Calculated properties

amorphous InGaZnO₄ (a-InGaZnO₄), O atom (bonded to 1 In, 1 Ga and 1 Zn; 2.06 Å from the defect) at interstitial H (charge -1; as a hydroxyl; nearest metals Ga at 2.4 Å, Zn at 2.7 Å, In at 2.7 Å, Ga at 2.9 Å and Ga at 3.0 Å) by LAK on r2SCAN geometries (remark: such values missed their lab check; a learned potential made the glass; metals trap two of the electrons, and in HSE06 such forms are almost never as stable as charge +1; includes a lasting rearrangement of the glass) => quadrupole coupling C_Q of ¹⁷O 3.69 MHz